compound; space group; method; formation energy [eV atom⁻¹]
Cu2ZrP2; P-3m1, #164; PBEsol; -0.73